Q: What does PET-OMAD-S (machine-learned potential) give for SnSi3Ge4 (R3m)?
A: The lowest optical phonon at the zone centre (negative if imaginary) is 35.14 cm⁻¹.

Task: estimate the LDA result for L12 PtPd3 (Pm-3m) ((001)-plane biaxial strain: -3%, cell clamped out of plane).
Answer: lowest optical phonon at the zone centre (negative if imaginary) 163.7 cm⁻¹

Task: estimate the r2SCAN result for ZnAlSbTe (R3m) (ε_[1-100] = +1%, uniaxial).
Answer: lowest optical phonon at the zone centre (negative if imaginary) 48.18 cm⁻¹, mean electronic relative permittivity 9.080 and long-wavelength refractive index (mean over directions) 3.013

Task: estimate the PBEsol result for Ga4AlN4Sb (R3m).
Answer: lowest optical phonon at the zone centre (negative if imaginary) 29.01 cm⁻¹

Q: What does HSE06+D3(BJ) give for Ta2CSe2 (R-3m)?
A: The lowest optical phonon at the zone centre (negative if imaginary) is 108.8 cm⁻¹.

Q: What does PBEsol give for Ca2Ir3Si (R-3m)?
A: The lowest optical phonon at the zone centre (negative if imaginary) is 63.85 cm⁻¹, the resistivity from phonons at 300 K (in the basal plane) is 88.62 μΩ cm, the resistivity from phonons at 300 K (along c) is 49.24 μΩ cm, the electron-phonon coupling constant λ is 0.968 and the electrons' mean free path at 300 K is 2.918 nm.

Q: What does HSE06 give for Cs3Au2I (Immm) (constrained to the Cs3Au2Br lattice)?
A: The lowest optical phonon at the zone centre (negative if imaginary) is 25.43 cm⁻¹.

Task: estimate the PET-MAD-S 1.6 (machine-learned potential) result for TaNb3V4Al4 (Pmm2) (under biaxial strain of +0.5% in the (001) plane).
Answer: lowest optical phonon at the zone centre (negative if imaginary) 78.12 cm⁻¹

Task: estimate the PET-OMat-S (machine-learned potential) result for PbGeSi3 (R3m).
Answer: lowest optical phonon at the zone centre (negative if imaginary) 31.53 cm⁻¹

Q: What does AM05 give for LaSb2O4I (P4/mmm)?
A: The lowest optical phonon at the zone centre (negative if imaginary) is 46.90 cm⁻¹.

Q: What does r²SCAN+rVV10 give for Ge5SnS5Te (P3m1) (under biaxial strain of -1.2% in the (0001) plane) (remark: doubtful: it relaxed to a cell whose proportions differ from the given one's by over 8%)?
A: The lowest optical phonon at the zone centre (negative if imaginary) is 16.89 cm⁻¹.

Task: estimate the HSE06 result for beta-Sn (I41/amd) (+0.5% uniaxial strain along [001]).
Answer: lowest optical phonon at the zone centre (negative if imaginary) 48.01 cm⁻¹

Q: What does HSE06 give for CaF2-type NiSi2 (under biaxial strain of +1% in the (001) plane)?
A: The lowest optical phonon at the zone centre (negative if imaginary) is 307.1 cm⁻¹.

Task: estimate the LDA result for La2Ni3Ge (P-6m2).
Answer: lowest optical phonon at the zone centre (negative if imaginary) 76.98 cm⁻¹

Task: estimate the LDA result for Ruddlesden-Popper Ba2SnO4 (I4/mmm) (+1.5% [001]/[100] shear strain).
Answer: lowest optical phonon at the zone centre (negative if imaginary) 94.86 cm⁻¹

Task: estimate the HSE06 result for Pd7Tl (I4/mmm).
Answer: lowest optical phonon at the zone centre (negative if imaginary) 77.71 cm⁻¹